Computed values

Q: What does r2SCAN+rVV10 give for the 3-cation-layer free-standing (110) slab of NaCl-type AlN (Fm-3m) (no adsorbates) (remark: not checked against measurements; unsure, as the film's gap is nearly or fully closed in r2SCAN+rVV10; it may have no barrier to the lower form; only metastable)?
A: The energy above the lowest structure found for this film is 306 meV per cation.